First-principles data

| crystal | space group | system | theory | remark | result |
|---|---|---|---|---|---|
| CaPbCl4 | C2/m | - | LDA | - | electron effective mass 0.89 electron masses |
| PtSn4-type IrSn4 | - | -3.6% (010) biaxial strain, out-of-plane dimension fixed | TM | doubtful | density of states within about 0.2 eV of the Fermi level 0.297 states/eV per atom |
| AsSO | I4/mmm | - | r2SCAN | - | formation energy -0.36 eV per atom |
| perovskite KZnF3 | - | biaxially strained by -1.2% in the (110) plane | PET-OMat-S (machine-learned potential) | - | energy relative to the unstrained cell 1.543 meV/atom; mean in-plane stress, positive in tension -1.492 GPa |